Within hybrid DFT (HSE06), EuMg2Au [Cmcm] is found to have a formation energy of -0.49 eV atom⁻¹. Within hybrid DFT (HSE06), orthorhombic Cd4MgSeTe4 [Imm2, no. 44] is found to have a calculated Eg of 1.65 eV. Within DFT (LDA), Al4BP5 [R3m] is found to have a direction-averaged hole mass mh (harmonic mean) of 0.340 m_0. Within DFT (r2SCAN), hexagonal yttrium disilicide (+1.2% shear, axes [0001] and [1-100]) (remark: without LO-TO splitting) is found to have a top zone-centre optical mode of 405 cm^-1. orthorhombic Zn2Mg2STe3 [Pmm2, no. 25] (+3% [100] uniaxial strain) was studied in DFT (LDA), where its elastic strain energy equals 3.985 meV atom⁻¹ and its axial stress under uniaxial loading (tensile positive) equals 1.530 GPa. Within WC, trigonal InTiHfN [P-3m1, no. 164] is found to have a density of states N(E) averaged over approximately EF ± 0.2 eV of 0.413 states/eV per atom. Within DFT-PBEsol, Nb2MoAlC2 [P63mc] is found to have an elastic modulus C33 of 367.9 GPa, an elastic modulus C44 of 160.8 GPa, a Poisson's ratio from the Hill-averaged bulk and shear moduli of 0.237, a longitudinal acoustic velocity (polycrystalline average) of 7.610 km/s, a polycrystalline shear wave velocity of 4.465 km/s and a Debye temperature from elastic constants of 629.8 K. trigonal Pb4SiGe3 [P3m1, no. 156] (in the Sn4SiGe3 lattice) was studied in DFT-PBEsol (remark: without LO-TO splitting), where its top zone-centre optical mode equals 366 cm^-1. Within r2SCAN+D4, rhombohedral CuAgF6 [R-3, no. 148] (ε_biax = +1.2% in the (11-20) plane) is found to have a magnetization M of 0.00 Bohr magnetons per atom. trigonal Bi2AgNi [P-3m1, no. 164] was studied in DFT (r2SCAN), where its unit cell dimension a equals 4.303 Å, its c-axis length equals 5.631 Å, its density ρ equals 10.75 g/cm^3, its average distance from each atom to its closest neighbor equals 2.756 Å and its mean Ni–neighbor distance (8 nearest neighbors) equals 2.756 Å. hexagonal InCu [P63/mmc, no. 194] (+3% strain along the [1-100] axis, no transverse cell relaxation) was studied in DFT (r2SCAN), where its calculated Eg equals 0.00 eV. tetragonal Cu2ZrCa [P4/mmm, no. 123] was studied in r2SCAN+rVV10, where its density of states N(E) averaged over approximately EF ± 0.2 eV equals 0.881 states/eV per atom. Within DFT-PBEsol, tetragonal VZrP [I4/mmm, no. 139] is found to have a lowest zone-center optical phonon frequency (negative if imaginary) of 149.2 cm^-1. Within SCAN, rhombohedral SnInPdBa [R3m, no. 160] is found to have a density of states N(E) averaged over approximately EF ± 0.2 eV of 0.494 states/eV per atom and an avg. Fermi velocity vF of 5.499 10⁵ m/s. cubic GaIrGe [F-43m, no. 216] was studied in DFT-PBEsol, where its calculated Eg equals 0.00 eV. Within hybrid DFT (HSE06), orthorhombic GaRuZn [Pmmm, no. 47] (remark: without LO-TO splitting) is found to have a top zone-centre optical mode of 301 cm^-1. tetragonal CaGeO [P4/nmm, no. 129] was studied in DFT (r2SCAN), where its density of states N(E) averaged over approximately EF ± 0.2 eV equals 0.203 states/eV per atom, its isotropically averaged Drude plasma energy equals 6.537 eV, its free-carrier plasma energy in the ab plane equals 7.989 eV, its bare c-axis plasma frequency ωp,c equals 0.731 eV, its ρ × λ (directional average) equals 13.78 10⁻¹⁶ Ω m² and its basal-plane ρλ equals 9.239 10⁻¹⁶ Ω m². rhombohedral B4N2PAs [R3m, no. 160] was studied in SevenNet-l3i5 (machine-learned potential) (remark: doubtful: it relaxed to a cell whose proportions differ from the given one's by over 8%), where its lowest zone-center optical phonon frequency (negative if imaginary) equals 137.0 cm^-1. Within hybrid DFT (HSE06), tetragonal SnZn2GeN4 [I-4, no. 82] (+1% [001] uniaxial strain) is found to have a calculated Eg of 1.99 eV. orthorhombic Sn8AgNi [C222, no. 21] was studied in MACE-MPA-0 (machine-learned potential), where its VRH shear modulus G equals 11.22 GPa, its polycrystalline Young's modulus (Hill) equals 31.29 GPa, its Poisson's ratio from the Hill-averaged bulk and shear moduli equals 0.395, its longitudinal acoustic velocity (polycrystalline average) equals 2.938 km/s, its polycrystalline shear wave velocity equals 1.226 km/s and its Debye temperature from elastic constants equals 141.5 K. cubic CuRuZrSc [F-43m, no. 216] (in the ScZrRuIr lattice) was studied in sX-LDA, where its calculated Eg equals 0.00 eV. Within DFT-PBEsol, monoclinic PbSnHf2O8 [C2, no. 5] is found to have a static k value of 45.5. rhombohedral Mg3Ba2Si [R-3m, no. 166] was studied in hybrid DFT (HSE06), where its elastic modulus C33 equals 53.04 GPa, its elastic modulus C44 equals 21.62 GPa, its Poisson's ratio from the Hill-averaged bulk and shear moduli equals 0.223, its longitudinal acoustic velocity (polycrystalline average) equals 4.045 km/s, its polycrystalline shear wave velocity equals 2.416 km/s and its Debye temperature from elastic constants equals 257.4 K. Within DFT-PBEsol, CoNi3Cu2 [P3m1] is found to have an elastic modulus C13 of 115.6 GPa, an elastic modulus C33 of 385.4 GPa, an elastic modulus C44 of 72.96 GPa, a maximum spin magnetic moment on a single atom of 1.698 μB, a Poisson's ratio from the Hill-averaged bulk and shear moduli of 0.310 and a longitudinal acoustic velocity (polycrystalline average) of 5.956 km/s. Within DFT-PBEsol, orthorhombic W2TaHfC4 [Cmmm, no. 65] is found to have a formation energy of -0.35 eV atom⁻¹. Within DFT (LDA), rhombohedral Ga2InBN4 [R3m, no. 160] is found to have a formation energy of -0.46 eV atom⁻¹. Within DFT (LDA), tetragonal AlInPd2 [P4/mmm, no. 123] is found to have a V/N of 15.2 Å³/atom. Within hybrid DFT (HSE06), orthorhombic MoW2 [Cmmm, no. 65] is found to have a V/N of 15.7 Å³/atom. monoclinic Au2Fe3MnC2 [Pm, no. 6] was studied in r2SCAN+rVV10 (remark: doubtful: it includes the strain energy of another functional's geometry), where its formation energy equals 0.10 eV atom⁻¹. Within DFT-PBEsol, cubic CdSrCs2Cl6 [Fm-3m, no. 225] (ε_biax = -1.6% in the (110) plane) is found to have a lowest zone-center optical phonon frequency (negative if imaginary) of -42.63 cm^-1, an ε∞ (isotropic average) of 3.000 and a n_avg (long-wavelength limit, mean over directions) of 1.732. Cu2Al3 [I4/mmm] was studied in DFT-PBEsol, where its V/N equals 13.8 Å³/atom. monoclinic GaIn3N3Sb [Cm, no. 8] was studied in rVV10 (remark: doubtful), where its density of states N(E) averaged over approximately EF ± 0.4 eV equals 0.196 states/eV per atom.